Task: estimate the r²SCAN result for FeGe3 [P-1].
Answer: Fe 3d PDOS at E_F (states/eV/Fe atom) 0.50, Ge 4s PDOS at E_F (states/eV/Ge atom) 0.029 and Ge 4p PDOS at E_F (states/eV/Ge atom) 0.12

Task: estimate the r²SCAN result for lanthanum yttrium copper germanide (LaYCu2Ge2) [P-3m1].
Answer: La 5d PDOS at E_F (states/eV/La atom) 0.68, La 4f PDOS at E_F (states/eV/La atom) 0.029, Y 4d PDOS at E_F (states/eV/Y atom) 0.25, Cu 3d PDOS at E_F (states/eV/Cu atom) 0.067, Ge 4s PDOS at E_F (states/eV/Ge atom) 0.003 and Ge 4p PDOS at E_F (states/eV/Ge atom) 0.12

Task: estimate the r²SCAN+rVV10 result for rhodium sulfide (RhS4) [P2_1/c].
Answer: Rh 4d PDOS at E_F (states/eV/Rh atom) 0.48 and S 3p PDOS at E_F (states/eV/S atom) 0.56

Task: estimate the r²SCAN result for the In-Ga-Sn compound InGa6Sn2 [C2/m].
Answer: In 5s PDOS at E_F (states/eV/In atom) 0.16, In 5p PDOS at E_F (states/eV/In atom) 0.26, Ga 4s PDOS at E_F (states/eV/Ga atom) 0.078, Ga 4p PDOS at E_F (states/eV/Ga atom) 0.24, Sn 5s PDOS at E_F (states/eV/Sn atom) 0.071 and Sn 5p PDOS at E_F (states/eV/Sn atom) 0.33

Task: estimate the r²SCAN result for magnesium vanadium aluminum carbide (MgV4AlC2) [P-6m2].
Answer: V 3d PDOS at E_F (states/eV/V atom) 1.07, Al 3p PDOS at E_F (states/eV/Al atom) 0.11 and C 2p PDOS at E_F (states/eV/C atom) 0.044

Task: estimate the r²SCAN result for CrFe2Co [P4/mmm].
Answer: Cr 3d PDOS at E_F (states/eV/Cr atom) 0.38, Fe 3d PDOS at E_F (states/eV/Fe atom) 0.66 and Co 3d PDOS at E_F (states/eV/Co atom) 0.60

Q: What does r²SCAN+rVV10 give for lanthanum tin bismuth nitride (La4SnBiN) [Cmcm]?
A: The La 5d PDOS at E_F (states/eV/La atom) is 0.68, the La 4f PDOS at E_F (states/eV/La atom) is 0.071, the Sn 5s PDOS at E_F (states/eV/Sn atom) is 0.005, the Sn 5p PDOS at E_F (states/eV/Sn atom) is 0.15, the Bi 6s PDOS at E_F (states/eV/Bi atom) is 0.004 and the Bi 6p PDOS at E_F (states/eV/Bi atom) is 0.065.

Task: estimate the r²SCAN result for Sc8ZnGa2 [C2/m].
Answer: Sc 3d PDOS at E_F (states/eV/Sc atom) 0.77, Zn 3d PDOS at E_F (states/eV/Zn atom) 0.013, Ga 4s PDOS at E_F (states/eV/Ga atom) 0.009 and Ga 4p PDOS at E_F (states/eV/Ga atom) 0.13

Task: estimate the r²SCAN result for the Ba-Ru-In-Ga compound BaRuIn2Ga [P4/mmm].
Answer: Ba 5d PDOS at E_F (states/eV/Ba atom) 1.21, Ru 4d PDOS at E_F (states/eV/Ru atom) 1.02, In 5s PDOS at E_F (states/eV/In atom) 0.006, In 5p PDOS at E_F (states/eV/In atom) 0.35, Ga 4s PDOS at E_F (states/eV/Ga atom) 0.005 and Ga 4p PDOS at E_F (states/eV/Ga atom) 0.25

Task: estimate the r²SCAN result for barium samarium rhenium oxide (Ba2SmReO6) [Fm-3m].
Answer: Ba 5d PDOS at E_F (states/eV/Ba atom) 0.087, Sm 5d PDOS at E_F (states/eV/Sm atom) 0.11, Re 5d PDOS at E_F (states/eV/Re atom) 2.32 and O 2p PDOS at E_F (states/eV/O atom) 0.22

Q: What does r²SCAN give for Nb3Te [Pm-3n]?
A: The Nb 4d PDOS at E_F (states/eV/Nb atom) is 0.58, the Te 5s PDOS at E_F (states/eV/Te atom) is 0.040 and the Te 5p PDOS at E_F (states/eV/Te atom) is 0.087.

Q: What does r²SCAN give for ordered Ti2Ga0.5Al0.5 [P4/mmm]?
A: The Ti 3d PDOS at E_F (states/eV/Ti atom) is 0.71, the Ga 4s PDOS at E_F (states/eV/Ga atom) is 0.009, the Ga 4p PDOS at E_F (states/eV/Ga atom) is 0.21 and the Al 3p PDOS at E_F (states/eV/Al atom) is 0.17.

Task: estimate the r²SCAN result for the Sc-Hf-Ta-Co compound ScHf2TaCo8 [R3m].
Answer: Sc 3d PDOS at E_F (states/eV/Sc atom) 0.28, Hf 5d PDOS at E_F (states/eV/Hf atom) 0.41, Ta 5d PDOS at E_F (states/eV/Ta atom) 0.79 and Co 3d PDOS at E_F (states/eV/Co atom) 0.42

Q: What does r²SCAN+rVV10 give for La3As2Se [P-3m1]?
A: The La 5d PDOS at E_F (states/eV/La atom) is 0.44, the La 4f PDOS at E_F (states/eV/La atom) is 0.072, the As 4s PDOS at E_F (states/eV/As atom) is 0.001, the As 4p PDOS at E_F (states/eV/As atom) is 0.065 and the Se 4p PDOS at E_F (states/eV/Se atom) is 0.042.

Task: estimate the r²SCAN+rVV10 result for Ba2PtBi3 [Fmmm].
Answer: Ba 5d PDOS at E_F (states/eV/Ba atom) 0.37, Pt 5d PDOS at E_F (states/eV/Pt atom) 0.29, Bi 6s PDOS at E_F (states/eV/Bi atom) 0.035 and Bi 6p PDOS at E_F (states/eV/Bi atom) 0.57

Q: What does r²SCAN give for Y6RhP2Se3 [C2/m]?
A: The Y 4d PDOS at E_F (states/eV/Y atom) is 0.72, the Rh 4d PDOS at E_F (states/eV/Rh atom) is 0.23, the P 3p PDOS at E_F (states/eV/P atom) is 0.073 and the Se 4p PDOS at E_F (states/eV/Se atom) is 0.059.

Q: What does r²SCAN give for La4Ir2Au5 [P2/m]?
A: The La 5d PDOS at E_F (states/eV/La atom) is 0.64, the La 4f PDOS at E_F (states/eV/La atom) is 0.063, the Ir 5d PDOS at E_F (states/eV/Ir atom) is 0.44 and the Au 5d PDOS at E_F (states/eV/Au atom) is 0.053.

Task: estimate the r²SCAN result for the La-Y-Mg compound La2Y6Mg [Pnnm].
Answer: La 5d PDOS at E_F (states/eV/La atom) 0.92, La 4f PDOS at E_F (states/eV/La atom) 0.12 and Y 4d PDOS at E_F (states/eV/Y atom) 0.97

Q: What does r²SCAN give for HfZnAl [P63/mmc]?
A: The Hf 5d PDOS at E_F (states/eV/Hf atom) is 0.69, the Zn 3d PDOS at E_F (states/eV/Zn atom) is 0.017 and the Al 3p PDOS at E_F (states/eV/Al atom) is 0.15.

Q: What does r²SCAN give for yttrium platinum silicide (Y2PtSi) [Amm2]?
A: The Y 4d PDOS at E_F (states/eV/Y atom) is 0.52, the Pt 5d PDOS at E_F (states/eV/Pt atom) is 0.19 and the Si 3p PDOS at E_F (states/eV/Si atom) is 0.52.

Q: What does r²SCAN+rVV10 give for cesium cerium protactinium selenide (Cs3CePa3Se8) [R-3m]?
A: The Ce 5d PDOS at E_F (states/eV/Ce atom) is 0.33, the Ce 4f PDOS at E_F (states/eV/Ce atom) is 0.39, the Pa 6d PDOS at E_F (states/eV/Pa atom) is 0.84, the Pa 5f PDOS at E_F (states/eV/Pa atom) is 1.10 and the Se 4p PDOS at E_F (states/eV/Se atom) is 0.063.

Task: estimate the r²SCAN result for Sr2MnCu3As4 [P-4m2].
Answer: Sr 4d PDOS at E_F (states/eV/Sr atom) 0.070, Mn 3d PDOS at E_F (states/eV/Mn atom) 0.050, Cu 3d PDOS at E_F (states/eV/Cu atom) 0.084, As 4s PDOS at E_F (states/eV/As atom) 0.022 and As 4p PDOS at E_F (states/eV/As atom) 0.20

Task: estimate the r²SCAN result for LaAu8Bi3 [R3m].
Answer: La 5d PDOS at E_F (states/eV/La atom) 0.47, La 4f PDOS at E_F (states/eV/La atom) 0.045, Au 5d PDOS at E_F (states/eV/Au atom) 0.051, Bi 6s PDOS at E_F (states/eV/Bi atom) 0.014 and Bi 6p PDOS at E_F (states/eV/Bi atom) 0.38

Q: What does r²SCAN give for the Y-Pt-Ga compound Y2PtGa8 [P4/mmm]?
A: The Y 4d PDOS at E_F (states/eV/Y atom) is 0.40, the Pt 5d PDOS at E_F (states/eV/Pt atom) is 0.19, the Ga 4s PDOS at E_F (states/eV/Ga atom) is 0.079 and the Ga 4p PDOS at E_F (states/eV/Ga atom) is 0.24.

Q: What does r²SCAN give for NbV2Mn3 [P4/mmm]?
A: The Nb 4d PDOS at E_F (states/eV/Nb atom) is 0.47, the V 3d PDOS at E_F (states/eV/V atom) is 0.38 and the Mn 3d PDOS at E_F (states/eV/Mn atom) is 0.28.

Q: What does r²SCAN give for the Au-Ga compound AuGa5 [C2/m]?
A: The Au 5d PDOS at E_F (states/eV/Au atom) is 0.095, the Ga 4s PDOS at E_F (states/eV/Ga atom) is 0.10 and the Ga 4p PDOS at E_F (states/eV/Ga atom) is 0.22.

Q: What does r²SCAN give for the Cu-Au-Zn compound CuAu2Zn [P4/mmm]?
A: The Cu 3d PDOS at E_F (states/eV/Cu atom) is 0.10, the Au 5d PDOS at E_F (states/eV/Au atom) is 0.068 and the Zn 3d PDOS at E_F (states/eV/Zn atom) is 0.006.

Task: estimate the r²SCAN result for Zr6IrSn2 [P-62m].
Answer: Zr 4d PDOS at E_F (states/eV/Zr atom) 1.08, Ir 5d PDOS at E_F (states/eV/Ir atom) 0.39, Sn 5s PDOS at E_F (states/eV/Sn atom) 0.011 and Sn 5p PDOS at E_F (states/eV/Sn atom) 0.23

Q: What does r²SCAN give for Ba2Au3Ga4Sn [P-4m2]?
A: The Ba 5d PDOS at E_F (states/eV/Ba atom) is 0.56, the Au 5d PDOS at E_F (states/eV/Au atom) is 0.099, the Ga 4s PDOS at E_F (states/eV/Ga atom) is 0.070, the Ga 4p PDOS at E_F (states/eV/Ga atom) is 0.52, the Sn 5s PDOS at E_F (states/eV/Sn atom) is 0.064 and the Sn 5p PDOS at E_F (states/eV/Sn atom) is 0.31.

Q: What does r²SCAN give for TmFe6Ge6 [Immm]?
A: The Tm 5d PDOS at E_F (states/eV/Tm atom) is 0.46, the Fe 3d PDOS at E_F (states/eV/Fe atom) is 0.48, the Ge 4s PDOS at E_F (states/eV/Ge atom) is 0.034 and the Ge 4p PDOS at E_F (states/eV/Ge atom) is 0.15.

Q: What does r²SCAN give for palladium rhodium oxide (PdRhO4) [Fdd2]?
A: The Pd 4d PDOS at E_F (states/eV/Pd atom) is 0.14, the Rh 4d PDOS at E_F (states/eV/Rh atom) is 0.40 and the O 2p PDOS at E_F (states/eV/O atom) is 0.14.

Q: What does r²SCAN give for Ca3Ni2Ga3 [Cmcm]?
A: The Ca 3d PDOS at E_F (states/eV/Ca atom) is 0.29, the Ni 3d PDOS at E_F (states/eV/Ni atom) is 0.42, the Ga 4s PDOS at E_F (states/eV/Ga atom) is 0.035 and the Ga 4p PDOS at E_F (states/eV/Ga atom) is 0.54.